First-principles data

According to GGA-PBEsol, K4CdP2 [R-3m, No. 166] (uniaxial [11-20] strain of +1.6%, laterally clamped) (remark: doubtful) has a hole effective mass m_h* harmonically averaged over directions of 2.185 m_e.

At the LDA level, ZrTa2Ge2Si4 [C2, No. 5] shows an electronic DOS in a window of about ±0.2 eV centered on the Fermi energy of 0.232 states/eV per atom.

According to rev-vdW-DF2, TiZr2Se6 [R-3, No. 148] has a ρ_calc of 5.433 g cm⁻³, an average nearest-neighbour interatomic distance of 2.611 Å, an a of 6.390 Å, a cell length c of 18.26 Å and a ⟨d_NN⟩ (Zr site, 6-fold coordination) of 2.683 Å.

According to revPBE, a two-dimensional crystal of MoSSe has an E_vac − E_VBM of 5.50 eV.

According to GGA-PBE, ZrMnAuIn [P4mm, No. 99] ((110) biaxial strain, ε = +1%) (remark: doubtful) has an E(ε) − E(0) of 1.767 meV per atom.

According to PBE+D3(BJ), MoReTe4 [Cm, No. 8] has a mean atomic volume of 24.5 Å³/atom.

At the SevenNet-l3i5 (machine-learned potential) level, HfTiO4 [P-4m2, No. 115] shows a mean atomic volume of 10.7 Å³/atom.

According to rigid-ion Morse (force field), ZrGeO4 [I-4m2, No. 119] (remark: doubtful: it relaxed to a cell whose proportions differ from the given one's by over 8%) has a compression modulus of 217 GPa. In experiments on ZrGeO4 (I41/a), the bulk modulus is 238 GPa.

According to GGA-PBEsol, ZrTi2N2O [I4mm, No. 107] ((100) biaxial strain, ε = +1%) has an electronic DOS in a window of about ±0.2 eV centered on the Fermi energy of 0.522 states/eV per atom, an E(ε) − E(0) of 2.622 meV per atom and an average in-plane stress (tensile positive) of 4.012 GPa.

At the PBE0@PBE level, ZrSnGeSi3N8 [R3m, No. 160] (uniaxial [0001] strain of +1.2%) shows a theoretical E_gap of 2.77 eV.

According to GGA-PBE, BeZn2 [Amm2, No. 38] (+1% (100) biaxial strain, out-of-plane dimension fixed) has an electronic DOS in a window of about ±0.2 eV centered on the Fermi energy of 0.209 states/eV per atom, an E(ε) − E(0) of 1.310 meV per atom and an average in-plane stress (tensile positive) of 1.871 GPa.

At the GGA-PBE level, a two-dimensional crystal of ZnCl2 shows an electron affinity (EA) of 3.14 eV.